Calculated properties

formula & case & functional & Wiberg bond order from W to the ligand's alcohol O & lowest W–O(carboxyl) Wiberg bond index & largest Wiberg bond index between W and a carboxyl O of the ligand & W–oxo bond order (Wiberg) & minimum W–OH Wiberg bond order & largest Wiberg index between tungsten and any coordinated OH⁻ \\
\hline
[WO(C$_6$H$_6$O$_7$)(OH)$_2$] in aqueous solution & distorted octahedral, singlet, ligand bound by 1 alcohol O and 2 carboxyl O, protonated at carboxyl O ×2; ligand, in any protonation state: citrate & ωB97M-V/SMD//B3LYP-D4 with no outer waters & 0.79 & 0.17 & 0.51 & 1.81 & 0.91 & 0.92 \\